{"compound": "Mo (110), bare", "system": "MoO2Cl2 adsorbed on a full inhibitor layer of 2,2,6,6-tetramethyl-3,5-heptanedione (enol) (bound by Hthd → C11H19O2* + ½ H2; 1.3 per nm²), less one molecule per cell,, 1.54 nm² surface unit cell", "method": "r2SCAN+rVV10", "nearest-neighbour distance from the molecule's O to surface Mo [angstrom]": 2.02, "min. d(Mo···Mo) between adsorbate and surface [angstrom]": 2.54, "Δz of the precursor's Mo from the undisturbed layer's top heavy atom, positive above it [angstrom]": -2.4, "total Bader charge of the adsorbed molecule [e]": -2.29}